## Ca3STe2 (P63/mmc), (10-10) surface, 3.7 Å film
DFT-r2SCAN results
conduction band minimum below the vacuum level: 2.8 eV

## tetragonal Ti3Ru4Al (#139)
r2SCAN+D3(BJ)-ATM results
density of states within about 0.2 eV of the Fermi energy: 0.358 states/eV per atom

## YRh4Ga6 (P-6m2), Pd substituting for Rh (9-fold site), 1 in 12
DFT-r2SCAN results
density of states within about 0.4 eV of the Fermi energy: 0.367 states/eV per atom

## orthorhombic CuCrO2 (copper(I) chromite) (#63), Pb-on-Cu substitution, on 1 of 8 sublattice sites
DFT-PBEsol results
substitution energy: 1.0 eV

## chalcopyrite copper indium disulfide, Hf-on-Cu substitution, on 1 of 8 sublattice sites
PBE0 results
remark: doubtful: the cell isn't fully relaxed
theoretical width of the largest electronic gap close to EF: 1.090 eV
theoretical highest occupied to lowest unoccupied eigenvalue gap: 0.000 eV
M_tot per cell: 0.750 Bohr magnetons
largest atomic spin magnetic moment: 0.371 Bohr magnetons
experiment: undoped CuInS2 (chalcopyrite, I-42d): band gap 1.54 eV (298 K)

## trigonal YSc3C2S2 (#156)
r2SCAN+rVV10 results
theoretical highest occupied to lowest unoccupied eigenvalue gap: 0.057 eV

## tetragonal BaPtZn3 (#107)
HSEsol+SOC results
theoretical bandgap energy: 0.0 eV

## Ti4IrAu (P4/mmm), Pt substituting for Ir, 1 in 4
DFT-HSE06 results
density of states within about 0.4 eV of the Fermi energy: 0.357 states/eV per atom

## tetragonal Ca4PtAu (#123), (101) facet, 16.2 Å thick film
vdW-DF-C09 results
work function: 1.8 eV

## tetragonal Y2IrPt3Al4 (#115), neutral Al-site vacancy (site 2 of 3), 40-site supercell, all Δμ = 0 relative to the elemental phases
DFT (LDA) results
remark: doubtful: it includes the strain energy of another functional's geometry
ΔEf: 2.9 eV

## tetragonal ordered Rb0.8K0.2I (#139), (001) facet, 18.1 Å thick film
r2SCAN+SOC results
remark: doubtful: it includes the strain energy of another functional's geometry
surface energy σ: 0.1 J/m2

## tetragonal BaAl2S4 (barium aluminum sulfide) (#125)
DFT-r2SCAN results
remark: doubtful
hole conductivity effective mass (directional harmonic mean): 0.908 m_e

## monoclinic Ga3P2As (#12), (100) facet, 11.8 Å thick film
DFT-HSE06 results
remark: doubtful: it includes the strain energy of another functional's geometry
surface energy σ: 0.7 J/m2

## trigonal Ti4In2CO (#164), N-on-C substitution, on 1 of 4 sublattice sites
mBEEF results
density of states within about 0.4 eV of the Fermi energy: 0.555 states/eV per atom

## hexagonal TiTaAl (#194), (10-10) facet, 3.9 Å thick film
DFT-HSE06 results
work function: 3.9 eV

## hexagonal WSe2 (tungsten(IV) selenide) (#187), neutral W-site vacancy (site 1 of 3), Se-rich limit, 36-atom supercell
r2SCAN+rVV10 results
remark: doubtful
ΔEf: 3.2 eV